Calculated properties

[RPBE] tetragonal Co₂ZnSn (P4/mmm, #123), (110) facet, thickness t = 6.4 Å (remark: doubtful: it includes the strain energy of another functional's geometry): E_surf = 1.03 J/m2
[PET-OMat-S+D3(BJ) (machine-learned potential)] CuPt-ordered InGaSb2 (R3m), (11-20) surface, 8.9 Å film: E_surf = 0.56 J/m2
[r²SCAN] orthorhombic ScIn₂N₃ (Cmc2₁, #36), (100) facet, thickness t = 10.7 Å: E_surf = 1.53 J/m2
[GGA-PBEsol] tetragonal TiNbO₄ (I4̄m2, #119), (100) facet, thickness t = 5.9 Å: E_surf = 0.80 J/m2
[MACE-MPA-0 (machine-learned potential)] InGa2Al2Sb5 (R3m), (11-20) surface, 6.7 Å film: E_surf = 0.43 J/m2
[DFT-LDA] ScYO3 (C2/m), (100) surface, 11.6 Å film (remark: doubtful: it includes the strain energy of another functional's geometry): E_surf = 1.02 J/m2
[MACE-MPA-0 (machine-learned potential)] h-BN-type MgO, (112̄0) facet, thickness t = 8.7 Å: E_surf = 1.08 J/m2 [experiment: MgO (Fm-3m): mean surface energy 1.15 J/m² (surface enthalpy, heat of solution)]
[GGA-PBEsol] tetragonal Ba₃In₂O₆ (I4/mmm, #139), (101) facet, thickness t = 4.1 Å: E_surf = 0.71 J/m2